## Nb6AuAl in Pm-3
DFT-r2SCAN results
Nb-4d N(EF) per eV per Nb atom: 1.51
Au-5d N(EF) per eV per Au atom: 0.31
Al-3p N(EF) per eV per Al atom: 0.30

## Ti2TaPt3 in Imma
DFT-r2SCAN results
Ti-3d N(EF) per eV per Ti atom: 0.91
Ta-5d N(EF) per eV per Ta atom: 0.78
Pt-5d N(EF) per eV per Pt atom: 0.25

## Ca4Au3Si in Pmm2
DFT-r2SCAN results
Ca-3d N(EF) per eV per Ca atom: 0.41
Au-5d N(EF) per eV per Au atom: 0.043
Si-3p N(EF) per eV per Si atom: 0.87

## Pd2GaAl8 in C2/m
DFT-r2SCAN results
Pd-4d N(EF) per eV per Pd atom: 0.10
Ga-4s N(EF) per eV per Ga atom: 0.099
Ga-4p N(EF) per eV per Ga atom: 0.21
Al-3p N(EF) per eV per Al atom: 0.17

## Mg6Rh5Sn in Immm
DFT-r2SCAN results
Rh-4d N(EF) per eV per Rh atom: 0.30
Sn-5s N(EF) per eV per Sn atom: 0.069
Sn-5p N(EF) per eV per Sn atom: 0.42

## Zr4FePd in P4/mcc
DFT-r2SCAN results
Zr-4d N(EF) per eV per Zr atom: 1.17
Fe-3d N(EF) per eV per Fe atom: 0.81
Pd-4d N(EF) per eV per Pd atom: 0.18

## Cu2GeSeS2 in Imm2
DFT-r2SCAN results
Cu-3d N(EF) per eV per Cu atom: 0.019
Ge-4s N(EF) per eV per Ge atom: 0.003
Ge-4p N(EF) per eV per Ge atom: 0.003
Se-4p N(EF) per eV per Se atom: 0.006
S-3p N(EF) per eV per S atom: 0.017

## La6Si2AsTe3 in C2/m
r²SCAN+rVV10 results
Te-5p N(EF) per eV per Te atom: 0.047